First-principles data

formula  method  remark  thermochemical threshold Eth(0 K) [eV]
gas-phase dissociative electron attachment e⁻ + SiH2F(NsBu2) → SiHF(NsBu2)⁻ + H  B2GP-PLYP-D3(BJ)//ωB97X-D3(BJ)  not checked against measurements  2.62